Calculated properties

GGA-PBE run on cubic CoNiAl2 [No. 225] finished: largest site-resolved magnetic moment = 0.59 μB, μ_0M = 0.19 T, magnitude of the spin polarisation P at the Fermi energy = 27 %, energy gain of the FM state over the most stable alternative spin configuration = 12 meV per magnetic atom
r²SCAN run on CrTaN2 [P63/mmc] finished: largest site-resolved magnetic moment = 2.23 μB, μ_0M = 0.00 T, magnitude of the spin polarisation P at the Fermi energy = 0.0 %, energy gain of the FM state over the most stable alternative spin configuration = -194 meV per magnetic atom